DFT results

HfTiSi2O8 (I-4m2) (+2.4% biaxial strain in the (001) plane) was studied in PBEsol, where its reciprocal of the direction-averaged inverse hole effective mass equals 2.133 mₑ.
Within RPBE, ditantalum pentoxide (Cmmm) (+4.5% biaxial strain in the (001) plane, other dimensions held) is found to have a reciprocal of the direction-averaged inverse hole effective mass of 2.288 mₑ.
InGa2P3 (C2221) (on the lattice of InGa2As3) was studied in PBEsol, where its reciprocal of the direction-averaged inverse hole effective mass equals 0.098 mₑ.
indium gallium aluminum phosphide (In2GaAl3P6) (Cm) was studied in PBE (remark: doubtful), where its reciprocal of the direction-averaged inverse hole effective mass equals 0.281 mₑ.
Within r2SCAN+D3(BJ), tin magnesium oxide (Sn5MgO6) (P4mm) (+2.25% biaxial strain in the (001) plane) is found to have a reciprocal of the direction-averaged inverse hole effective mass of 1.493 mₑ, an elastic strain energy of 9.539 meV/atom and a direction-averaged in-plane stress σip (positive for tension) of 3.965 GPa.
SnGeSeTe (Pmn21) was studied in GLLB-SC, where its reciprocal of the direction-averaged inverse hole effective mass equals 0.204 mₑ.
Within PBE, ScIn3O6 (R3) (remark: doubtful) is found to have a reciprocal of the direction-averaged inverse hole effective mass of 1.981 mₑ.
diantimony triselenide (Pnma) (+0.75% uniaxial strain along [010]) was studied in GLLB-SC, where its reciprocal of the direction-averaged inverse hole effective mass equals 0.475 mₑ.
Within PBEsol, Sc2GaAlO6 (P-6m2) (-2.25% uniaxial strain along [1-100]) is found to have a reciprocal of the direction-averaged inverse hole effective mass of 1.174 mₑ, an elastic strain energy of 3.724 meV/atom and a uniaxial stress σ (positive in tension) of -4.924 GPa.
Within PBE, caesium auride (Pm-3m) (-1.5% uniaxial strain along [111]) is found to have a reciprocal of the direction-averaged inverse hole effective mass of 0.216 mₑ, an elastic strain energy of 0.657 meV/atom and a uniaxial stress σ (positive in tension) of -0.265 GPa.
yttrium orthotantalate (Cmmm) was studied in WC, where its reciprocal of the direction-averaged inverse hole effective mass equals 2.278 mₑ.
Sr2HfTiO6 (P4/mmm) (-1.5% uniaxial strain along [100]) was studied in PBEsol (remark: doubtful), where its reciprocal of the direction-averaged inverse hole effective mass equals 1.192 mₑ.